Calculations on Li4YLu3Pt4Ge4 in P-43m with vdW-DF2 (remark: doubtful: it includes the strain energy of another functional's geometry) yield a ΔH_mix relative to LiLuPtGe (F-43m) and LiYPtGe (F-43m) of -0.486 meV per atom.